{"formula": "Ga-Zn-O in the amorphous phase (Ga:Zn at. ratio 5:1)", "case": "Ga atom (bonded to 5 O at 1.88 to 2.04 Å), defect-free, melt-quenched sample 7", "xc": "HSE06 on r2SCAN geometries", "remark": "such values missed their lab check; a learned potential made the glass; the sign means little, as η is near 1", "⁷¹Ga QCC (C_Q) [MHz]": 29.8}
{"formula": "C2H5-precovered Ru(0001) (5.9 C2H5 per nm²) with adsorbed OOH", "case": "1.02 nm² of surface per periodic cell", "xc": "optB88-vdW//rev-vdW-DF2", "remark": "the same calculation in rev-vdW-DF2 missed its lab check on clean surfaces; an adsorbed state may be short-lived; a bond is so stretched that an adsorbate may be little more than its pieces; includes a transfer of charge that depends on the cell, and is probably overstated", "E_ads − E_ads(clean surface), positive if weaker [eV]": 0.66}
{"formula": "Mg 3-atom cluster supported on TiN(111) with a complete NH layer occupying the next layer of N sites", "case": "lowest-energy structure lying parallel to the surface", "xc": "r2SCAN+rVV10", "remark": "an idealized termination", "r_min(Mg-Mg) within the cluster [Å]": 2.99, "nearest-neighbor distance to a surface N atom [Å]": 2.07, "Hirshfeld net spin population N↑ − N↓ of the cluster [μ_B]": 0.0, "adhesion energy of the cluster to the support, without cluster relaxation energy (positive = attractive) [eV]": 4.63}
{"formula": "zinc-blende GaAs", "case": "Si_Ga–Be_Ga, charge 0, Cs symmetry, local vibrational mode: the 3rd highest of 6", "xc": "r2SCAN", "proportion of the vibrational mode's kinetic energy localised on the beryllium of the defect": 0.92, "fraction of the mode's kinetic energy on one As atom 2.34 Å from the defect Be atom": 0.03, "fraction of the mode's kinetic energy on one As atom 2.31 Å from the defect Be atom": 0.02, "angle between ⟨110⟩ and the displacement of the defect Be atom [deg]": 17}
{"formula": "anatase TiO2 co-doped with 1 Sc substituting for Ti and 1 interstitial Li per 16 formula units", "case": "most stable configuration found, fully relaxed cell, orthorhombic Pmm2, parent anatase axes with a ≤ b", "xc": "r2SCAN+rVV10", "remark": "not checked against measurements; the cell is polar, so this may be a frozen ferroelectric's response; includes local shifts around the defects", "point-charge polarization with formal ionic charges [μC cm⁻²]": 1.0}
{"formula": "tungstenite (WS2)", "sg": "P6_3/mmc", "case": "C_S defect, 2H polytype, at the measured lattice, charge -2, C3v symmetry, local vibrational mode: the 3rd highest of 3, mostly of atoms other than the defect's C, in a phonon gap", "xc": "PBEsol", "remark": "its lab check passed, but had no case like this", "harmonic frequency [cm⁻¹]": 190}
{"formula": "diamond cubic Si", "case": "Mn_i–Au_Si, charge +1, spin 3/2, about C3v symmetry, nucleus: Si with 4 Si at 2.35 to 2.37 Å, 6.08 Å from the atom with the most spin, mean of 6 alike", "xc": "HSE06", "remark": "may be spin-contaminated; sensitive to the k-mesh", "net unpaired spin inside the atomic Voronoi polyhedron [electrons]": -0.027, "net s-electron spin within the atom's projector augmented-wave sphere [electrons]": -0.002, "PAW-sphere p spin population of the atom [electrons]": -0.011, "integrated d spin density inside the atomic PAW sphere [electrons]": -0.001}
{"formula": "Sb2Te3", "case": "recoiling Te atom, tetradymite structure, bonded to 3 Sb, 140-atom cell at 0 K, at r2SCAN+rVV10's lattice, kicked about 3° off [0001], 53° from pointing at a bonded neighbour, on a line that passes 2.3 Å from the Te atom 3.8 Å ahead, one trajectory after a recoil of 11.9 eV", "xc": "r2SCAN molecular dynamics", "potential energy relative to the perfect crystal at 79.61 fs [eV]": 5.62, "potential energy relative to the perfect crystal at 116.38 fs [eV]": 7.91, "potential energy relative to the perfect crystal at 176.38 fs [eV]": 8.82, "potential energy relative to the perfect crystal at 266.38 fs [eV]": 7.77, "potential energy relative to the perfect crystal at 393.88 fs [eV]": 6.79, "potential energy relative to the perfect crystal at 591.6 fs [eV]": 6.01}
{"formula": "amorphous oxide with a metal composition of In:Ga:Zn = 10:1:1", "case": "O atom (of a hydroxyl; neighbours In at 2.14 Å (which has 6 O), In at 2.20 Å (5 O), In at 2.39 Å (6 O); H at 0.974 Å; 0.97 Å from the defect) at an O vacancy holding two H (charge +2; as one H on metal and a hydroxyl; the missing O was bonded to 2 In and 1 Ga; nearest metals Ga at 1.8 Å, In at 2.0 Å, In at 2.3 Å, In at 3.2 Å and In at 3.5 Å)", "xc": "HSE06 on r2SCAN geometries", "remark": "such values missed their lab check; a learned potential made the glass", "oxygen-17 quadrupolar coupling C_Q [MHz]": -6.05, "EFG asymmetry parameter η": 0.64}
{"formula": "MgO", "sg": "Fm-3m", "case": "Au on Mg's site, net spin 1 μB at charge +2 and 2 μB at charge +1", "xc": "r2SCAN + one-dimensional multiphonon theory with HSE06 coupling", "remark": "the spin is unsure; the carrier changes its orbital on the way; from an extrapolated curve; other routes probably dominate; such values missed their lab check badly, and real capture can be far faster", "hole-capture cross section of the +1 charge state at 300 K, direct multiphonon process [cm²]": 5.9e-23}
{"formula": "LiTaO3", "sg": "R3c", "case": "(10-11)-oriented surface, LiNbO3-structured 16.9 Å slab with O at both surfaces, cut along a corrugated surface whose sides interlock by 0.60 Å, relaxed in a 1×1 cell, for the O atom 2.00 Å below the outermost atom on one face", "xc": "r2SCAN", "remark": "may depend on the slab's thickness; the slab may have begun to change phase, so it may depend on the thickness", "outward displacement from the ideal bulk position [Å]": 0.07, "magnitude of the lateral shift from the unrelaxed bulk position [Å]": 0.26, "Bader charge [e]": -1.24, "d_min(O-Ta) [Å]": 1.871}
{"formula": "Co", "sg": "Fm-3m", "case": "sheared along [11-2] on (111), cell otherwise free to relax", "xc": "PBEsol", "small-strain shear modulus [GPa]": 91}
{"formula": "sinoite (Si2N2O)", "case": "V_N–F_O, charge -1, C1 symmetry, atom: the defect's F, with 1 Si as neighbours", "xc": "r2SCAN", "on-site force constant along the stiffest axis (all other atoms fixed) [eV/Å²]": 21.8, "self-force constant along the middle principal axis with the rest of the lattice frozen [eV/Å²]": 6.08, "on-site IFC (softest axis, other atoms fixed) [eV/Å²]": 2.62}
{"formula": "chromium-doped wurtzite GaN (8.33% of cation sites)", "case": "relaxed lattice parameters and positions (zero stress), one Ga44Cr4N48 SQS, no configurational averaging", "xc": "r2SCAN+rVV10", "remark": "the same calculation in HSE06 missed its lab check", "theoretical VBM–CBM gap (counting any defect levels) [eV]": 0.6}
{"formula": "CoAl", "sg": "Pm-3m", "case": "in uniaxial strain normal to (111), lateral lattice held", "xc": "r2SCAN", "remark": "run without spin, though a magnetic state lies lower at the highest stress", "true tensile stress at 18% strain [GPa]": 34.9, "true tensile stress at 21% strain [GPa]": 36.1, "true tensile stress at 24% strain [GPa]": 36.8, "true tensile stress at 27% strain [GPa]": 37.0, "true tensile stress at 30% strain [GPa]": 36.9, "true tensile stress at 33% strain [GPa]": 36.6}
{"formula": "one carbon atom on suspended defect-free graphene", "xc": "rev-vdW-DF2 on r2SCAN+rVV10 geometries", "remark": "r2SCAN+rVV10 missed the one such barrier measured; bonds of the sheet break open; the atom probably desorbs more easily than it passes; changing places with one of the sheet's atoms may be far easier; changing places with one of the sheet's atoms is probably far easier; partly strain, at r2SCAN+rVV10's lattice constant", "ΔE‡ for passage through the sheet (from the landing site) [eV]": 2.59}
{"formula": "initially bare Mo(100), then modified (added N: 1.3 per nm²)", "case": "recoil ejection of Mo from the surface, kick along the outward normal to the Mo atom, which has 9 Mo-Mo and 1 Mo-N bonds to the surface and lies 0.60 Å below the highest atom, 0.79 nm² cell at 0 K, one trajectory after a recoil of 6.792 eV", "xc": "r2SCAN molecular dynamics", "atomic-sphere-projected spin magnetic moment of the molybdenum at 169.25 fs into the trajectory [μ_B]": 4.51, "atomic-sphere-projected spin magnetic moment of the molybdenum at 222.58 fs into the trajectory [μ_B]": 4.55}
{"formula": "bare (110) face of RuAl", "case": "Ru atom (bonded to 6 C, and to 2 Ru and 2 Al of the surface) of intact adsorbed RuCp2, adsorbate coverage of 1.00 per nm²", "xc": "r2SCAN ΔSCF on r2SCAN+rVV10 geometries", "remark": "its lab check passed, but had no case like this; partly dissociated, with a bond stretched by over 18%; at best metastable, as a reacted form is lower; less sure for a transition metal in a compound", "ruthenium 3d5/2 core-electron binding energy shift (ΔCEBE) from the same level in the substrate [eV]": 1.03, "initial-state Ru 3d5/2 chemical shift referenced to the substrate signal [eV]": 1.16, "Ru 3d5/2 final-state shift vs. the substrate line [eV]": -0.13}
{"formula": "bare anatase TiO2(101)", "case": "C atom (bonded to 2 F and C; one of 2 alike) of intact adsorbed hexafluorobutadiene, coverage 0.86 per nm²", "xc": "HSE06 ΔSCF on r2SCAN+rVV10 geometries", "remark": "not checked against measurements; at best metastable, as a reacted form is lower; less sure, as electrons probably drifted into a level that the hole pulls down", "C 1s core-level shift (CLS) from the line of C with bonds to 2 F and to C in gas-phase C4F6 [eV]": -0.19}
{"formula": "the first intermediate in the aqueous cleavage of the Si-O bond of SiF3-OSiH3 (a cluster model of SiO2) by HF2⁻", "case": "2 further explicit waters, etchant at 1 mol/L, associative path; at this point: adduct", "xc": "ωB97M-V/SMD//B3LYP-D4", "Si–O(leaving group) Wiberg bond index": 0.67, "IAO partial charge of the central Si [e]": 2.05, "leaving-oxygen IAO charge [e]": -1.01}
{"formula": "V_O + F near the interface of amorphous Al2O3 on beta-Ga2O3(-201)", "case": "1.0 angstroms inside the Al2O3 (amorphous) from interface 2", "xc": "r2SCAN", "remark": "one site in one model; not checked against measurements", "binding energy of F relative to a free F atom (positive if bound), charge state +1 before and after binding [eV]": 7.61}
{"formula": "4H-SiC", "sg": "P6_3mc", "case": "P_C–Mg_Si, 4H polytype, charge 0, spin 1/2, on the quasi-cubic site of C and the quasi-cubic site of Si, about Cs symmetry, nucleus: C with 3 Si at 1.81 to 1.82 Å and 1 Mg at 2.03 Å, 3.56 Å from the atom with the most spin, mean of 2 alike", "xc": "HSE06", "A_iso(¹³C) [MHz]": 2.41, "¹³C anisotropic hyperfine parameter b (A∥ = a + 2b) [MHz]": 3.24, "net unpaired spin inside the atomic Voronoi polyhedron [electrons]": 0.029, "net s-electron spin within the atom's projector augmented-wave sphere [electrons]": 0.001, "PAW-sphere p spin population of the atom [electrons]": 0.017}
{"formula": "hexagonal La2O3", "case": "H_i–Si_La, charge 0, atom: O with 1 Si at 1.65 Å and 3 La at 2.67 to 2.75 Å, 1.6 Å from the defect", "xc": "r2SCAN ΔSCF", "remark": "such values missed their lab check", "O 1s core-level shift relative to the same site in the perfect crystal [eV]": 1.19, "O 1s XPS chemical shift vs. the mean of all oxygen sites in the defect-free crystal [eV]": 1.32, "O 1s BE shift due to initial-state effects, relative to the same lattice site in the pristine bulk [eV]": 0.58, "screening contribution to the O 1s binding-energy shift with respect to the corresponding site in the pristine crystal [eV]": 0.61}
{"formula": "reaction Rh(cod)(Cp)* → Rh(cyclo[CCH2CH2CHCHCH2CH2CH])(Cp)* + H* on Rh(211) precovered with 11.2 H per nm²", "case": "1.78 nm² cell, cod: 1,5-cyclooctadiene", "xc": "harmonic transition-state theory on rev-vdW-DF2", "remark": "this method missed its lab check on clean surfaces' barriers; an adsorbate's ring lies on the surface, and has nearly left its metal; the barrier may be too high, as the path starts above the reactants' lowest state; may be too fast, as any rise to the separated fragments isn't counted", "log10 k_f(200 °C) in s⁻¹": 3.5, "log10 k_f(300 °C) in s⁻¹": 5.0, "log10 k_f(400 °C) in s⁻¹": 6.1}
{"formula": "alpha-quartz SiO2", "sg": "P3221", "case": "vacancy of O next to a vacancy of O, net spin 0 μB at charge +2 and 1 μB at charge +1", "xc": "HISS", "remark": "one charge is never the lowest (negative U); an unsure charge correction; such values missed their lab check", "emission bandwidth at 0 K for hole capture by a center of charge +1 [eV]": 0.68}
{"formula": "CdTe (F-43m) with Br on 1.56% of the Te sites (2.3×10²⁰ cm⁻³)", "case": "periodic array of neutral dopants, at the undoped r2SCAN+rVV10 lattice, no spin-orbit coupling", "xc": "LAK on r2SCAN geometries", "remark": "not checked against measurements", "host-core-aligned shift of the valence band maximum (VBM) with doping [eV]": -0.024, "fraction of spectral weight preserved at the valence band edge [%]": 97, "Br share of the VB edge [%]": 0.1, "ΔE_C on doping (host-core aligned) [eV]": -0.067, "spectral weight retained by the conduction band edge [%]": 97, "Br character of the CBM [%]": 0.7}
{"formula": "Ruddlesden-Popper Ca5Sn4O13", "case": "stress-free, space group Cmc21, the ideal Ruddlesden-Popper cell's axes a ≤ b", "xc": "PBEsol", "remark": "the same calculation in r2SCAN+rVV10 missed its lab check", "soft-mode frequency ω_s in the a direction [cm⁻¹]": 182, "soft-mode frequency along the b axis [cm⁻¹]": 182, "ω_soft (E ∥ c) [cm⁻¹]": 103, "fraction of the a-axis ionic permittivity due to the soft mode": 0.13, "proportion of the ionic dielectric response along b arising from the soft phonon": 0.13, "relative contribution of the soft mode to the lattice dielectric constant along c": 0.22}
{"formula": "HF2⁻-induced rupture of the Si–Si bond in the model silicon cluster SiH3-SiH3 in water", "case": "A-type (associative) path, +1 explicit H2O, 1 M etchant", "xc": "r2SCAN-D4/SMD//B3LYP-D4", "remark": "this method missed its lab check; in ωB97M-V/SMD it lies below a neighboring minimum, so is no barrier from that side; the vibrations don't confirm a saddle; with so few waters the separated reactants lie too high, so the etchant seems too reactive", "Gibbs free energy change at 25 °C from the separated reactants to transition state 1 (Si-F bond-forming step) [kJ/mol]": 59.2}
{"formula": "ZrSSe/ZrSe2 van der Waals bilayer midway between AbC AbC and AbC BcA stacking, upper ZrSSe layer with S facing ZrSe2, Se facing vacuum and Zr in between", "case": "sites labeled bottom to top, uppercase for anions and lowercase for cations, strained to the same lattice parameter", "xc": "rev-vdW-DF2", "remark": "not checked against measurements", "electrostatic potential difference (vacuum above minus vacuum below) [mV]": -65.6}
{"formula": "monoclinic HfO2", "case": "Ca_Hf–C_O, global-minimum configuration found for each charge state", "xc": "HSE06", "remark": "the supercell may bias an open shell's anisotropy; not checked against measurements", "rate of change of formation energy with (001) in-plane biaxial tensile strain at charge 0 [meV/%]": -187, "strain derivative of the defect formation energy under uniaxial tension along [100], charge state 0 [meV/%]": -123}
{"formula": "In-Zn-O in the amorphous phase (In:Zn at. ratio 1:2)", "case": "O atom (bonded to 2 In and 2 Zn; 2.86 Å from the defect) at an O vacancy holding one H (charge +1; as H on metal; the missing O was bonded to 2 In and 2 Zn; nearest metals Zn at 1.9 Å, In at 2.0 Å, Zn at 2.3 Å, In at 2.4 Å and Zn at 3.3 Å)", "xc": "HSE06 on r2SCAN geometries", "remark": "such values missed their lab check; a learned potential made the glass; the sign means little, as η is near 1", "oxygen-17 quadrupolar coupling C_Q [MHz]": 2.25}
{"formula": "In-Ga-O in the amorphous phase (In:Ga at. ratio 1:1)", "case": "O atom (bonded to 3 Ga; 3.78 Å from the defect) at interstitial H (charge +1; as a hydroxyl; nearest metals Ga at 2.4 Å, Ga at 2.4 Å, In at 2.8 Å, In at 2.9 Å and Ga at 3.0 Å)", "xc": "HSE06 on r2SCAN geometries", "remark": "such values missed their lab check; a learned potential made the glass; includes a lasting rearrangement of the glass", "oxygen-17 quadrupolar coupling C_Q [MHz]": 5.36}